Simulation summary

We ran PET-OMat-S (machine-learned potential) on Cu4Co5Ge2Sb [P3m1, No. 156] and found that its VRH shear modulus G is 24.92 GPa, its Hill-averaged Young's modulus is 70.65 GPa, its elastic modulus C11 is 225.9 GPa, its elastic modulus C12 is 124.2 GPa, its elastic modulus C13 is 93.64 GPa and its elastic modulus C33 is 211.8 GPa.